First-principles data

formula  space group  system  functional  result
Si  Fd-3m  ordered alloy with C on 1 of 32 Si sites, neutral Si31C cell of symmetry I-43m, in shear on (111) along [11-2], other stresses relaxed  r2SCAN  strain perpendicular to the slip plane at a shear strain of 42% -1.9 %
Ge  Fd-3m  under a constant hydrostatic tension of 2 GPa, in shear on (111) along [11-2], other stresses relaxed, stress and strain counted from the hydrostatic state  r2SCAN  strain perpendicular to the slip plane at a shear strain of 1.4% 0.0 %; strain perpendicular to the slip plane at a shear strain of 3.5% 0.0 %; strain perpendicular to the slip plane at a shear strain of 7% 0.1 %; strain perpendicular to the slip plane at a shear strain of 10.5% 0.3 %; strain perpendicular to the slip plane at a shear strain of 14% 0.4 %; strain perpendicular to the slip plane at a shear strain of 17.5% 0.5 %
GaN  P63mc  ordered alloy with In on 1 of 6 Ga sites, wurtzite structure, neutral Ga5InN6 cell of symmetry P31m, in shear on (10-10) along [-12-10], other stresses relaxed  r2SCAN  strain perpendicular to the slip plane at a shear strain of 21% 2.5 %; strain perpendicular to the slip plane at a shear strain of 24.5% 3.1 %; strain perpendicular to the slip plane at a shear strain of 28% 3.7 %; strain perpendicular to the slip plane at a shear strain of 31.5% 4.2 %
LiNbO<sub>3</sub>  R3c, no. 161  LiNbO<sub>3</sub>-type, (01-12)[0-111] shear, other stress components relaxed  r2SCAN  strain perpendicular to the slip plane at a shear strain of 16.6% 4.8 %; strain perpendicular to the slip plane at a shear strain of 17.5% 5.9 %; strain perpendicular to the slip plane at a shear strain of 17.9% 6.7 %; strain perpendicular to the slip plane at a shear strain of 18.4% 7.8 %; strain perpendicular to the slip plane at a shear strain of 19.2% 10.5 %; strain perpendicular to the slip plane at a shear strain of 21% 15.3 %